Computed values

We ran mBEEF on v_S (q = 0) (site 4 of 8) in TaW2MoS8 (Cm) (24-atom cell, μi = μi(pure element)) (remark: doubtful: it includes the strain energy of another functional's geometry) and found that its E_form is 2.9 eV.